TaRu7 in P-6m2, hexagonal, Ta 4f XPS peak, reference: tantalum, in space group 229 by r²SCAN -> BE relative to E_F 22.19 eV, core-level shift (CLS) 0.59 eV, initial-state component of the XPS chemical shift 0.43 eV, core-level shift due to final-state effects 0.16 eV
chromium tetraboride in Immm, orthorhombic, B 1s XPS peak by HSE -> BE relative to E_F 187.68 eV
cubic SrRuO3 in Pm-3m, O 1s core level, reference: IrO2, in space group 136 by r²SCAN -> BE relative to E_F 529.36 eV, core-level shift (CLS) -0.64 eV, initial-state component of the XPS chemical shift -0.94 eV, core-level shift due to final-state effects 0.29 eV
Y3Al in Pm-3m, cubic, Y 3d5/2 XPS peak by HSE -> BE relative to E_F 154.58 eV